Task: estimate the r2SCAN-D4/SMD//B3LYP-D4 with 12 explicit outer waters result for the addition of neutral H3PO4 to [B(OH)3] yielding [B(H2PO4)(OH)2(H2O)] in aqueous medium (ligand, in any protonation state: phosphate) (remark: not checked against measurements, and ωB97M-V/SMD's mean absolute error on binding constants is 1.8 log units).
Answer: log10 of the equilibrium constant at 25 °C -2.0

Q: What does r2SCAN+rVV10 give for the etch step (*Si)GeH2(OH) → *Si(OH) + GeH2(g) (GeH2 leaving) on H-terminated Si(111) (one H per surface Si atom) (1.15 nm² slab model)?
A: The length of the new Si-O bond in the product is 1.66 Å.

Q: What does r2SCAN+rVV10//rev-vdW-DF2 give for the reaction RhCl(PF3)2* → RhCl(PF3)* + PF3* on Rh(111) precovered with 5.1 H per nm² (1.57 nm² cell) (remark: the same calculation in rev-vdW-DF2 missed its lab check on clean surfaces' barriers; the slab's lower magnetic state isn't used)?
A: The energy of the transition state relative to the gas-phase reactant is -3.49 eV and the energy of the transition state less that on the clean surface, both relative to the gas is 0.18 eV.

Q: What does HSE give for B_{i} in MgO (Fm-3m, no. 225) (in the q = +3 charge state)?
A: The on-site force constant of B (in any direction) is 33.0 eV/Å².

Task: estimate the r2SCAN-D4//ωB97X-D3(BJ) result for the reactant complex of the gas-phase reaction CoCp(CO) + SiH3NHSiH3 → CoH(N(SiH3)2)Cp(CO) (triplet; second reactant: a molecular model of an imide bridge; surface modeled: silicon nitride) (remark: not checked against measurements).
Answer: enthalpy at 298 K relative to the separated reactants -46.7 kJ/mol

Task: estimate the r²SCAN result for B_{i} in bcc Nb (most stable configuration on the diffusion path) (remark: the same calculation in PBEsol missed its lab check).
Answer: relaxation volume 11.2 Å³

Q: What does rev-vdW-DF2 give for AlH2F adsorbed on Al-terminated Al3Ta(110) (remark: this method missed its lab check on binding energies)?
A: The harmonic free energy of adsorption at 10 Pa (200 °C) is -0.73 eV, the harmonic free energy of adsorption at 10 Pa (300 °C) is -0.47 eV and the harmonic free energy of adsorption at 10 Pa (400 °C) is -0.21 eV.

Task: estimate the PBE0-D3(BJ) result for the gas-phase reaction [Nb(OMe)5]2 → 2 Nb(OMe)5 (remark: not checked against measurements).
Answer: dissociation enthalpy at 298 K 127.5 kJ/mol and reaction entropy at 298 K and 1 bar 243 J/(mol K)

Q: What does transition-state theory on r2SCAN+rVV10 give for the reaction GeH4(g) → GeH3* + H* (dissociative adsorption; GeH3 goes to the Ge atom and H to the Sn atom) at the two atoms of one dimer (bare Ge and bare Sn) on otherwise H-covered Ge(001)-2×1 (2.56 nm² cell) (remark: this method missed its lab check on barriers)?
A: The log10 of the rate of crossing the barrier in s⁻¹ (from the gas at 1 Torr, per free site, 300 °C) is -2.3, the log10 of the rate of crossing the barrier in s⁻¹ (from the gas at 1 Torr, per free site, 400 °C) is -1.5, the log10 of the rate of crossing the barrier in s⁻¹ (from the gas at 1 Torr, per free site, 500 °C) is -0.9, the log10 of the rate constant of crossing the barrier in s⁻¹ (from the adsorbed state, 300 °C) is 4.3, the log10 of the rate constant of crossing the barrier in s⁻¹ (from the adsorbed state, 400 °C) is 5.5 and the log10 of the rate constant of crossing the barrier in s⁻¹ (from the adsorbed state, 500 °C) is 6.4.

Q: What does r²SCAN give for an O atom (bonded to 2 In and 2 Ga; 3.84 Å from the defect) at interstitial H (charge -1; as a hydroxyl; nearest metals Ga at 2.3 Å, In at 2.6 Å, Ga at 2.7 Å, In at 3.0 Å and Ga at 3.5 Å) in amorphous In-Ga oxide (In:Ga = 2:1) (remark: such values missed their lab check; a learned potential made the glass; it may ionize in a larger cell; metals trap two of the electrons, and in HSE06 such forms are almost never as stable as charge +1; includes a lasting rearrangement of the glass)?
A: The quadrupole coupling C_Q of ¹⁷O is 1.02 MHz and the field-gradient asymmetry η is 0.59.

Q: What does r²SCAN give for Sb_{Al} in InAl7N8 (Cm, no. 8) (alloy with ordered site occupancy, 2a crystallographic site with 4 adjacent nitrogen atoms, 1.91 Å away on average)?
A: The Bader charge of the Sb atom (defect charge +2) is 2.38 e, the Bader charge of the Sb atom (defect charge +1) is 1.86 e, the Bader charge of the Sb atom (defect charge 0) is 1.48 e and the Bader charge of the Sb atom (defect charge -1) is 0.87 e.

Q: What does rev-vdW-DF2 give for a bilayer of H-WSTe (S-W-Te from the bottom) on WSe2 sliding from AbA BcB to AbA CaC stacking (stacking sequence read from the bottom up, capital letters denote anions, lattice-matched by strain) (remark: not checked against measurements)?
A: The lattice constant is 3.322 Å, the change in the electrostatic potential step (vacuum above minus below) is 145.7 mV and the switchable 2D polarization (half the magnitude of the change in the vertical dipole per area) is 0.645 pC/m.

Q: What does one-shot HSE06 on r2SCAN+rVV10 orbitals and geometries give for a free-standing (01-11) film of 6 cation layers cut from hexagonal (P-3m1) La2O3 (indexed on a 3.9 × 3.9 × 6.1 Å cell, 2×1 cell, with 3 HCl taken up on each face per 55 Å² cell) (remark: not checked against measurements; sensitive to the arrangement of H; the k-mesh can miss a band edge)?
A: The electron affinity (from the bulk band edge, face with the higher vacuum level) is 2.73 eV and the electron affinity (from the bulk band edge, face with the lower vacuum level) is 2.68 eV.

Task: estimate the r2SCAN+rVV10 result for the etch step (*O)2SiF2 + HCl(g) → (*O)SiClF2 + *OH (HCl breaking the Si-O back bond; once the site has reacted with 1 HF) on amorphous SiO2 surface with 4.1 OH nm⁻² (one Si at the site coordinated before the step to F at 1.57 and 1.57 Å and O at 1.61 and 1.61 Å, 1.45 nm² simulation cell) (remark: not checked against measurements; one patch of a glass that a learned potential made; one site of one small amorphous model; the surface is metastable, as it has a lower form).
Answer: adsorption energy before reaction (negative if bound) -0.52 eV, reaction energy (from the separated reactants to the product) -0.03 eV and reaction energy (from the separated reactants to the product, at the best site found) -0.09 eV

Task: estimate the PBEsol on rescaled r2SCAN geometries result for a freestanding 0.62 nm (010) film of TiSi2 (Fddd, no. 70) (shortest axis: a, longest axis: c, atomic layers: 9, termination: Si on both faces (cut 0.72 Å above the next Ti layer), top-face adsorbate: ordered Cl, coverage: 4.9 atoms/nm², temperature: 300 K, transport direction: [100]) (remark: not checked against measurements).
Answer: ballistic conductance per width 2.55 G₀/nm, ballistic conductance per cross-sectional area 0.322 ×10¹⁵ S/m², ratio to the bulk's ballistic conductance per area 0.479, ratio to the bulk's conductivity (at the same constant relaxation time) 0.241 and ratio to the clean film's ballistic conductance (along the same crystal direction) 0.640

Q: What does ωB97M-V without VV10//ωB97X-D3(BJ) give for gaseous TiH2 (name: titanium dihydride)?
A: The dipole moment is 3.30 D.

Q: What does DD-PBE0 give for one added water molecule (whole or as two hydroxyls) in amorphous Ga2O3 (at a site beside a void where it rests at charge 0 as two hydroxyls, with O bonded to Ga at 1.90 Å, Ga at 1.92 Å, and O bonded to Ga at 1.87 Å, Ga at 2.25 Å) (remark: a learned potential made the glass; not checked against measurements, and a related check on crystals missed; one site in one model)?
A: The energy as two hydroxyls less that as the whole molecule is -0.27 eV.

Q: What does r2SCAN+rVV10 give for the reaction [C2H3O2]* + Hf(NO3)4 → NO3* + [C2H3O2]Hf(NO3)3* at a full inhibitor layer of acetic acid (bound by AcOH → C2H3O2* + ½ H2; 7.6 per nm²) on Ru(0001) (clean surface) (slab cell with a surface area of 1.57 nm²) (remark: not checked against measurements; an inhibitor lifts off the surface, over an unknown barrier; an unconfirmed saddle)?
A: The transition-state energy (relative to the separated reactants) is -0.16 eV.

Task: estimate the GGA-PBEsol result for S at the Σ3 (112)[1-10] symmetric tilt grain boundary (coherent twin) in bcc Mo (1.37 solute atoms per nm²) (remark: the same calculation in r2SCAN missed its lab check).
Answer: segregation energy from its most stable site in bulk Mo (negative if bound) (most stable site) -0.53 eV

Q: What does r²SCAN give for an In atom (neighbours O at 2.04, 2.21, 2.21, 2.23 and 2.29 Å; H at 1.90 Å; nearest metal In at 3.02 Å; 1.9 Å from the defect) at an O vacancy holding one H (charge 0; as H on metal; the missing O was bonded to 3 In; nearest metals In at 1.9 Å, In at 2.1 Å, In at 2.5 Å, Zn at 2.6 Å and In at 3.6 Å) in In-Ga-Zn oxide (amorphous, 3:1:1 metal atomic ratio) (remark: a learned potential made the glass; this form is never the stable one in HSE06)?
A: The net s spin on the atom (in its PAW sphere) is 0.006 electrons, the net p spin on the atom (in its PAW sphere) is 0.009 electrons and the net d spin on the atom (in its PAW sphere) is 0.004 electrons.

Q: What does r2SCAN+rVV10 give for the reaction O-[C3H9Si]* + MoO2Cl2 → O-MoOCl2(O[C3H9Si])* at a full inhibitor layer of (dimethylamino)trimethylsilane (bound by SiMe3(NMe2) + H* → SiC3H9* + C2H7N; 2.5 per nm²) on amorphous Si2N2O with 1.7 NH2, 3.4 OH and 3.4 NH per nm² (1.18 nm² cell) (remark: not checked against measurements; its edge-sharing tetrahedra may be unusually reactive; one patch of a glass that a learned potential made; the slab has a lower form)?
A: The transition-state energy (relative to the separated reactants) is 1.29 eV, the activation barrier (from the adsorbed state) is 1.75 eV and the reaction energy (from the separated reactants to the adsorbed products) is -0.26 eV.

Q: What does r²SCAN give for interstitial N at the coincidence interface of IrAl(110) with Ta-terminated WC-type TaN(0001) (one solute atom per 1.14 nm², matched at 9:16 surface cells, rotated by 5.9°, TaN strained by -0.4% and -4.2%) (remark: this method missed its lab check; an idealized interface, with no sites tried inside the TaN; the host has moments that may be an artifact; the conductor would break within itself first)?
A: The Rice-Wang change in the work of separation per solute atom (negative if embrittling) (solute on the IrAl fracture surface) is 0.82 eV and the change in the work of separation per area (solute on the IrAl fracture surface) is 0.12 J/m².

Task: estimate the r2SCAN with semicore states result for an In atom (bonded to 6 O at 2.11 to 2.29 Å) in amorphous InZnO_x (In/Zn = 5/1) (quenched structure 2, no defects) (remark: such values missed their lab check, which had only other elements; a learned potential made the glass).
Answer: quadrupole coupling C_Q of ¹¹⁵In -143 MHz

Task: estimate the LDA result for polar orthorhombic (Pca21) HfO2 with Ti on 18.8% of the cation sites (stress-free, one quasi-random Hf26Ti6O64 cell, uniform polarization reversal through the tetragonal structure) (remark: the same calculation in r2SCAN+rVV10 missed its lab check; the tetragonal structure is distorted; real films switch at far lower fields).
Answer: intrinsic coercive field from the path's steepest slope (forward) 17.6 MV/cm and intrinsic coercive field from the path's steepest slope (backward) 13.3 MV/cm